## amorphous InGaZnO4 of low density (5.53 g/cm³), O atom (of a hydroxyl; neighbours Ga at 1.94 Å (which has 4 O), Zn at 2.08 Å (4 O), Zn at 2.11 Å (4 O); H at 0.986 Å; 0.99 Å from the defect) at interstitial H (charge +1; as a hydroxyl; nearest metals Zn at 2.5 Å, Ga at 2.5 Å, Zn at 2.5 Å, Ga at 2.7 Å and Zn at 3.0 Å), 1 eV broadening, energy scale calibrated to ZnO's measured peak
LAK with a full core hole on r2SCAN geometries results
remark: not checked against measurements; a learned potential made the glass
peak cross-section of the O K-edge absorption (the only peak): 1.55 Mb